SnSi2O6 in #15 by DFT-r2SCAN -> elastic stiffness constant C44 54.4 GPa, elastic stiffness constant C55 60.8 GPa, elastic stiffness constant C66 86.3 GPa, elastic stiffness constant C15 1.9 GPa, elastic stiffness constant C25 -7.6 GPa, elastic stiffness constant C35 -16.3 GPa
Ag(AsF6)2 in #2 by r2SCAN+rVV10 -> elastic stiffness constant C44 11.0 GPa, elastic stiffness constant C55 13.8 GPa, elastic stiffness constant C66 7.7 GPa, elastic stiffness constant C14 -1.9 GPa, elastic stiffness constant C15 0.1 GPa, elastic stiffness constant C16 1.0 GPa
barium ferromolybdate in #71 by r2SCAN+U (remark: elastically unstable) -> elastic stiffness constant C11 254 GPa, elastic stiffness constant C12 72.1 GPa, elastic stiffness constant C13 95.4 GPa, elastic stiffness constant C22 251 GPa, elastic stiffness constant C23 98.4 GPa, elastic stiffness constant C33 199 GPa
ordered CaSe0.25S0.75 in #123 by DFT-r2SCAN -> elastic stiffness constant C11 111 GPa, elastic stiffness constant C12 42.1 GPa, elastic stiffness constant C13 22.7 GPa, elastic stiffness constant C33 131 GPa, elastic stiffness constant C44 34.3 GPa, elastic stiffness constant C66 53.9 GPa
Ba2Al2Ge3 in #12 by DFT-r2SCAN -> elastic stiffness constant C11 97.4 GPa, elastic stiffness constant C12 19.6 GPa, elastic stiffness constant C13 23.9 GPa, elastic stiffness constant C22 78.5 GPa, elastic stiffness constant C23 34.0 GPa, elastic stiffness constant C33 79.6 GPa
Rb2AgLuF6 in I4/m by DFT-r2SCAN -> elastic stiffness constant C16 -2.1 GPa
BaCoP in #64 by DFT-r2SCAN -> elastic stiffness constant C44 79.5 GPa, elastic stiffness constant C55 16.3 GPa, elastic stiffness constant C66 16.3 GPa
BaLaS2 in #194 by r2SCAN+rVV10 -> elastic stiffness constant C11 98.3 GPa, elastic stiffness constant C12 39.3 GPa, elastic stiffness constant C13 47.0 GPa, elastic stiffness constant C33 106 GPa, elastic stiffness constant C44 46.9 GPa